Calculated properties

compound & system & method & remark & common logarithm of k$_{des}$ in s⁻¹ for the molecularly adsorbed species leaving intact at 150 °C & common logarithm of k$_{des}$ in s⁻¹ for the molecularly adsorbed species leaving intact at 250 °C & common logarithm of k$_{des}$ in s⁻¹ for the molecularly adsorbed species leaving intact at 350 °C & common logarithm of k$_{des}$ in s⁻¹ for the molecularly adsorbed species leaving intact at 450 °C \\
\hline
methylated a-SiO$_{2}$ representing SiOCH, with surface densities of 2.8 nm⁻² for Si-CH$_{3}$ and 1.4 nm⁻² for OH & H2 adsorbed on a full inhibitor layer of acetic acid (bound by AcOH + OH* → C2H3O2* + H2O; 0.7 per nm²), 1.45 nm² surface unit cell & transition-state theory on ωB97M-V//r2SCAN+rVV10 & r2SCAN+rVV10 missed its lab check on layers' densities and losses; one patch of a glass that a learned potential made; the slab may have a lower form & 12.5 & 12.5 & 12.5 & 12.4 \\